Computed values

β-ZrF₄(100) with one ZrF₄ adunit, added Zr atom (originally bonded to 6 F) carrying 3 I (the surface has 3 F fewer), lateral cell area of 1.54 nm² by r2SCAN+rVV10 -> Bader charge of the Zr atom 2.39 e, sum of the Bader charges of the ligands -1.42 e, outward displacement Δz of the zirconium atom 0.29 angstrom, length of the shortest bond between Zr and a surface atom 2.07 angstrom, N_b(Zr–surface), remaining 3
single W impurity in organosilicate low-k glass (SiCOH) with one methyl group for each three Si, q = +2, ensemble mean over amorphous models, lowest-energy site in each by r²SCAN (remark: this method missed its lab check; the glass is a bond-switching model) -> minimum interatomic distance to W 1.66 angstrom
gaseous SnMe3(NH2), name: amidotrimethyltin by G0W0@ωB97X-D3(BJ)//ωB97X-D3(BJ) -> negative of the energy of occupied level 1 relative to vacuum, counted from the highest, degenerate levels grouped 9.1 eV
the reaction MoO2Br2* → MoOBr2* + O* on Si-terminated Mo3Si(110) precovered with 5.9 I per nm², 1.35 nm² cell by harmonic transition-state theory on rev-vdW-DF2 (remark: this method missed its lab check on clean surfaces' barriers; the layer rearranges into a higher form than its reference, and a lower one may exist; may be too fast, as any rise to the separated fragments isn't counted) -> log10 k_fwd (s⁻¹) at 200 °C 8.8, log10 k_fwd (s⁻¹) at 300 °C 9.5, log10 k_fwd (s⁻¹) at 400 °C 10.0, log10 γ (reaction probability per gas-phase collision with the surface, no blocking by the layer, 300 °C) -3.8
SnCl₂ + GeH₄ → SnHCl + GeH₃Cl (gas-phase ligand exchange) by CCSD(T)//ωB97X-D3(BJ) (remark: not checked against measurements) -> ΔH of reaction at 298 K 85.5 kJ mol⁻¹
tetragonal O₄SiZr in I4₁/amd, La replacing Zr adjacent to Y replacing Zr, 0 charge state, S = 1, near-C1 symmetry by r2SCAN on HSE06 geometries (remark: the defect's images may have set the spin's place) -> spin population summed over all La atoms 0.02 electrons, spin population summed over all O atoms 2.05 electrons, spin population summed over all Si atoms -0.03 electrons, spin population summed over all Y atoms 0.00 electrons, spin population summed over all Zr atoms -0.03 electrons
AlN in the flat-layer P6_3/mmc-type hexagonal structure (planarity imposed), with Ca on 16.7% and Si on 16.7% of cation sites, film constrained in plane to the (0001) net of the wurtzite phase, equibiaxial strain 0%, alloy modeled by one Al₃₂Ca₈Si₈N₄₈ SQS by HSE06 on r2SCAN+rVV10 geometries (remark: this method missed its lab check) -> calculated bandgap (counting any defect levels) 3.74 eV
(OH + H)/Ge(100)-(2×1) (one pair on each dimer, every OH on the same side of the row), etch step (*Ge)2(*GeH)Ge(OH) + HBr(g) → (*Ge)(*GeH)GeBr(OH) + *GeH (HBr breaking the Ge-Ge back bond), at the Ge initially bonded to O at 1.80 Å and to Ge at 2.44, 2.45 and 2.52 Å, breaking its 2.44 Å bond, 1.28 nm² cell by r2SCAN+rVV10 -> zero-point energy correction to the reaction energy relative to the separated reactants 0.07 eV